DFT results

At the r2SCAN+rVV10 level, triclinic C4H13GaN2 (P-1, no. 2) shows a shortest N–H bond length of 1.03 angstrom, a shortest H–C bond length of 1.09 angstrom, a shortest N–N distance of 1.44 angstrom and a shortest Ga–C bond length of 1.96 angstrom. At the r2SCAN level, orthorhombic Mg6Pt (Cmcm, no. 63) shows a shortest Mg–Pt bond length of 2.69 angstrom. At the r2SCAN level, cubic CsAg3Cd4F12 (Im-3, no. 204) shows a shortest Cd–F bond length of 2.23 angstrom, a shortest Ag–F bond length of 2.39 angstrom and a shortest Cs–F bond length of 3.07 angstrom. According to r2SCAN+rVV10, Cd4MnTe4Se (I-4) has a shortest Cd–Se bond length of 2.66 angstrom and a shortest Mn–Te bond length of 2.71 angstrom. According to r2SCAN+rVV10, monoclinic SrLaAgSe3 (P21/m, no. 11) has a shortest Ag–Se bond length of 2.64 angstrom, a shortest La–Se bond length of 2.97 angstrom and a shortest Sr–Se bond length of 3.14 angstrom. At the r2SCAN level, tetragonal HfMo2Al2 (P4/mbm, no. 127) shows a shortest Al–Al distance of 2.45 angstrom, a shortest Mo–Al bond length of 2.61 angstrom and a shortest Hf–Al bond length of 2.74 angstrom. According to r2SCAN, monoclinic La8CuGa2 (C2/m, no. 12) has a shortest La–Cu bond length of 3.02 angstrom and a shortest La–Ga bond length of 3.17 angstrom. According to r2SCAN, orthorhombic Ca6PtAu5 (Cmmm, no. 65) has a shortest Ca–Pt bond length of 3.05 angstrom and a shortest Ca–Au bond length of 3.07 angstrom. At the r2SCAN level, monoclinic Rb2Au2Sn (C2/c, no. 15) shows a shortest Au–Sn bond length of 2.81 angstrom and a shortest Rb–Au bond length of 3.40 angstrom. According to r2SCAN+U, rhombohedral Rb3Y3NpO8 (R-3m, no. 166) has a shortest Np–O bond length of 2.26 angstrom, a shortest Y–O bond length of 2.30 angstrom and a shortest Rb–O bond length of 2.96 angstrom. At the r2SCAN level, monoclinic Ca2ZnSn (P21/m, no. 11) shows a shortest Zn–Sn bond length of 2.86 angstrom and a shortest Ca–Zn bond length of 3.15 angstrom. At the r2SCAN level, SrPd2Au4 (I4/mmm) shows a shortest Pd–Pd distance of 2.72 angstrom, a shortest Au–Au distance of 2.78 angstrom and a shortest Sr–Au bond length of 3.01 angstrom. At the r2SCAN+rVV10 level, triclinic C10H12N2O3S (P-1, no. 2) shows a shortest H–N bond length of 1.02 angstrom, a shortest C–H bond length of 1.08 angstrom, a shortest O–N bond length of 1.25 angstrom, a shortest C–N bond length of 1.34 angstrom, a shortest C–O bond length of 1.36 angstrom and a shortest C–C distance of 1.38 angstrom. According to r2SCAN, rhombohedral Au6Sn12Ge (R-3, no. 148) has a shortest Au–Sn bond length of 2.78 angstrom and a shortest Sn–Ge bond length of 2.82 angstrom. At the r2SCAN level, Fe2Ni3Pd2 (C2/m) shows a shortest Fe–Ni bond length of 2.49 angstrom and a shortest Ni–Pd bond length of 2.56 angstrom. According to r2SCAN, triclinic CuNiSe2 (P-1, no. 2) has a shortest Ni–Se bond length of 2.37 angstrom and a shortest Cu–Se bond length of 2.46 angstrom. According to r2SCAN, hexagonal LaZnGe (P-6m2, no. 187) has a shortest Zn–Ge bond length of 2.46 angstrom and a shortest La–Zn bond length of 3.31 angstrom. According to r2SCAN, orthorhombic Ag6SnSb (Pmm2, no. 25) has a shortest Ag–Ag distance of 2.93 angstrom, a shortest Ag–Sn bond length of 2.97 angstrom and a shortest Ag–Sb bond length of 2.99 angstrom. At the r2SCAN level, LaYPdCu (Amm2) shows a shortest Pd–Cu bond length of 2.79 angstrom, a shortest Y–Pd bond length of 2.96 angstrom and a shortest La–Cu bond length of 3.01 angstrom. According to r2SCAN+rVV10, monoclinic C2H3CuN4S (P21/c, no. 14) has a shortest C–H bond length of 1.09 angstrom, a shortest N–N distance of 1.29 angstrom, a shortest C–N bond length of 1.34 angstrom, a shortest C–S bond length of 1.72 angstrom and a shortest Cu–N bond length of 2.03 angstrom. At the r2SCAN level, KScCl2F2 (P4/mmm) shows a shortest Sc–F bond length of 2.01 angstrom, a shortest Sc–Cl bond length of 2.50 angstrom and a shortest K–Cl bond length of 3.30 angstrom. At the r2SCAN level, orthorhombic Sc5HfPd6 (Immm, no. 71) shows a shortest Hf–Pd bond length of 2.79 angstrom and a shortest Sc–Pd bond length of 2.83 angstrom. According to r2SCAN+U+rVV10, TlCuMn2Cl6 (C2/c) has a shortest Cu–Cl bond length of 2.29 angstrom, a shortest Mn–Cl bond length of 2.34 angstrom and a shortest Tl–Cl bond length of 3.12 angstrom. According to r2SCAN, orthorhombic BaCuPu2N4 (Cmcm, no. 63) has a shortest Cu–N bond length of 1.98 angstrom, a shortest Pu–N bond length of 2.25 angstrom and a shortest Ba–N bond length of 2.78 angstrom.